Simulation summary

* gas-phase DI process e⁻ + SiF3(OAc) → 2e⁻ + SiF3⁺ + OAc: CCSD(T)//ωB97X-D3(BJ) (remark: not checked against measurements) minimum energy thermochemically required for the reaction at 0 K 14.57 eV
* gas-phase dissociative electron attachment e⁻ + SeMe(OtBu) → SeMe + OtBu⁻: r2SCAN-D4//ωB97X-D3(BJ) (remark: not checked against measurements) minimum energy thermochemically required for the reaction at 0 K 0.43 eV
* gas-phase dissociative ionization e⁻ + PH(NMe2) → PH + NMe2⁺ (rearranged) + 2 e⁻: ωB97M-V//ωB97X-D3(BJ) (remark: not checked against measurements) minimum energy thermochemically required for the reaction at 0 K 8.75 eV
* gas-phase dissociative electron attachment e⁻ + Ti(vinyl)(NMe2)3 → Ti(NMe2)3⁻ + C2H3: PBE0-D3(BJ)//ωB97X-D3(BJ) (remark: not checked against measurements; a ground state's spin is unsure) minimum energy thermochemically required for the reaction at 0 K 2.99 eV